1. monoclinic ZrO2 (space group P21/c), Al-H pair (Al_Zr–H_i), charge -1, spin 1/2, about C1 symmetry, nucleus: Zr with 7 O at 2.05 to 2.30 Å, 5.79 Å from the atom with the most spin: r²SCAN on HSE06 geometries (remark: this charge is never the stable one) Voronoi spin population of the atom 0.010 electrons
2. free-standing 1T-HfS2 monolayer with Ti at the S site: dielectric-dependent range-separated hybrid r²SCAN (remark: the same atoms are lower as another defect; such values missed their lab check) charge-state transition level (+/0) referenced to the VBM 2.31 eV, charge-state transition level (+/0) under the CBM 0.74 eV, defect level ε(+1/0) with respect to the vacuum level -5.18 eV, charge-state transition level (0/-) referenced to the VBM 2.71 eV, charge-state transition level (0/-) under the CBM 0.34 eV, defect level ε(0/-1) with respect to the vacuum level -4.78 eV
3. Si(SiH3)2F-SiH3 + HF2⁻ + NH4⁺ (aqueous Si–Si cleavage, Si cluster model), associative route in 1 M pre-associated etchant with 3 extra explicit solvent waters: r²SCAN-D4/SMD//B3LYP-D4 (remark: this method missed its lab check) free energy of the pre-reaction complex with respect to the isolated reactants at 25 °C 13.6 kJ/mol, free energy of the adduct intermediate relative to the isolated reactants at 25 °C 18.4 kJ/mol, TS2 free energy relative to the sum of the isolated reactants (Si-Si breaking, transfer of 2 H, T = 25 °C) 82.2 kJ/mol, free energy of the product complex with respect to the isolated reactants at 25 °C -78.2 kJ/mol
4. a-InGaZnO (In:Ga:Zn = 2:1:1), O atom (bonded to 2 In and 1 Ga; 2.39 Å from the defect) at an O vacancy (charge +2; the missing O was bonded to 2 Ga and 1 Zn; nearest metals Ga at 1.8 Å, Zn at 1.9 Å, Ga at 2.7 Å, Ga at 2.7 Å and Ga at 3.4 Å): LAK on r²SCAN geometries (remark: such values missed their lab check; a learned potential made the glass) ¹⁷O QCC (C_Q) 4.64 MHz
5. amorphous In-Ga-O with In:Ga = 1:1, O atom (bonded to 2 In and 1 Ga; 1.66 Å from the defect) at interstitial H (charge +1; as a hydroxyl; nearest metals In at 2.4 Å, Ga at 2.4 Å, Ga at 2.5 Å, In at 2.6 Å and In at 3.8 Å): r²SCAN (remark: not checked against measurements; a learned potential made the glass; without the cell's charged background, about 0.2 eV higher per unit of positive charge; with the core hole its sign may differ) initial-state O 1s core-level binding energy shift relative to the O average in the defect-free film 0.40 eV, O 1s binding energy shift without final-state effects, relative to the same atom in the absence of the defect 0.58 eV
6. OsAl (space group Pm-3m): r²SCAN (remark: not checked against measurements) area-normalised bulk conductance in the ballistic limit ([011] direction, 300 K) 1.36 ×10¹⁵ S/m²
7. amorphous SiO2 with 4.1 OH groups per square nanometer, reaction O-H* + O-Sb(NMe2)2* → (O)2Sb(NMe2)* + HNMe2 (later ligand exchange; following O-H* + Sb(NMe2)3 → O-Sb(NMe2)2* + HNMe2; the grafted Sb is bonded to one O of the surface), periodic surface cell, 1.45 nm²: ωB97M-V//r²SCAN+rVV10 (remark: r2SCAN+rVV10 missed its lab check on barriers; may be largely strain; one patch of a glass that a learned potential made) activation energy barrier (E_a) 0.27 eV, reverse activation energy from the adsorbed products 0.27 eV, overall energy barrier including desorption (largest rise from any state to a later one) 0.83 eV
8. a-InGaZnO4 obtained at a quenching rate of 270 K ps⁻¹, O atom (bonded to 1 In and 2 Ga; 3.37 Å from the defect) at interstitial H (charge +1; as a hydroxyl; nearest metals Zn at 2.3 Å, Zn at 2.6 Å, In at 2.7 Å, Ga at 2.7 Å and Zn at 2.7 Å): r²SCAN (remark: such values missed their lab check; a learned potential made the glass) ¹⁷O QCC (C_Q) 3.94 MHz, EFG tensor asymmetry 0.69
9. p(2×1)-O/Mo(110) with O at 0.5 ML in 3-fold hollow sites, one impact of a neutral 50 eV Ar atom, incident along the normal, on a line that passes 0.97 Å from Mo 0.1 Å below the top and 1.70 Å from Mo at the top, slab at 0 K: r²SCAN (remark: not checked against measurements; a longer run might end differently; one trajectory, not a mean) E(relaxed slab) + E(departed species at rest) − E(initial slab) − E(free projectile) 0.29 eV
10. uncovered rutile TiO2(110), reaction H2O → OH* + H* (dissociative adsorption), periodic surface cell, 1.15 nm²: r²SCAN+rVV10 (remark: sensitive to the slab's thickness) d(H-O) of the new bond, product 0.96 angstrom, d(O-Ti) of the new bond, product 1.81 angstrom
11. Ni (space group Fm-3m), in shear on (110) along [001], other stresses relaxed: PBEsol bond length d of the most stretched Ni–Ni pair at a shear strain of 0% 2.450 angstrom, bond length d of the most stretched Ni–Ni pair at a shear strain of 1.4% 2.462 angstrom, bond length d of the most stretched Ni–Ni pair at a shear strain of 3.5% 2.482 angstrom, bond length d of the most stretched Ni–Ni pair at a shear strain of 7% 2.517 angstrom, bond length d of the most stretched Ni–Ni pair at a shear strain of 10.5% 2.554 angstrom, bond length d of the most stretched Ni–Ni pair at a shear strain of 14% 2.594 angstrom
12. monoclinic HfO2 (space group P21/c), vacancy of O next to a vacancy of O, on the O site with 4 Hf neighbours at a mean 2.20 Å and the O site with 4 Hf neighbours at a mean 2.20 Å, net spin 0 μB at charge -2 and 1 μB at charge -3: HISS + one-dimensional multiphonon theory with HSE06 coupling (remark: the spin is unsure; a lower electronic state was found; such values missed their lab check badly, and real capture can be far faster) direct multiphonon-emission cross section for conduction-band electron capture at room temperature, q = -2 1.3e-18 cm²
13. amorphous In-Ga-O with In:Ga = 1:2, Ga atom (neighbours O at 1.84, 1.86, 1.86 and 1.89 Å; nearest metal Ga at 3.22 Å; 2.24 Å from the defect) at interstitial H (charge +1; as a hydroxyl; nearest metals Ga at 2.2 Å, Ga at 2.4 Å, Ga at 2.5 Å, In at 2.9 Å and Ga at 3.3 Å): LAK ΔSCF on r²SCAN geometries (remark: not checked against measurements; a learned potential made the glass; without the cell's charged background, about 0.2 eV higher per unit of positive charge) Ga 2p XPS binding energy shift vs. the mean over Ga atoms in the defect-free film 0.17 eV
14. Ti on Ta's site in amorphous Ta39Al14N47, mean over sites: RPBE on r²SCAN geometries (remark: not checked against measurements; a learned potential made the glass) substitutional formation energy referenced to bulk Ti and bulk Ta -0.92 eV
15. a-InGaZnO (In:Ga:Zn = 2:1:2), O atom (bonded to 1 In and 2 Ga; 2.60 Å from the defect) at an O vacancy with one H 2.9 Å away (charge -1; as H on metal; the missing O was bonded to 2 Ga and 1 Zn; the metals nearest to the vacant site are In at 2.1 Å, In at 2.1 Å, Zn at 2.2 Å, Zn at 3.3 Å and Ga at 3.4 Å): LAK on r²SCAN geometries (remark: such values missed their lab check; a learned potential made the glass; it may ionize in a larger cell; metals trap two of the electrons, and in HSE06 such forms are almost never as stable as charge +1; includes a lasting rearrangement of the glass) ¹⁷O QCC (C_Q) 4.55 MHz
16. amorphous Ga-Zn-O with Ga:Zn = 1:1, Zn atom (bonded to 5 O at 1.96 to 2.34 Å), melt-quench model no. 4, without defects: r²SCAN (remark: such values missed their lab check; a learned potential made the glass) C_Q (e²qQ/h) of ⁶⁷Zn 14.6 MHz, EFG tensor asymmetry 0.63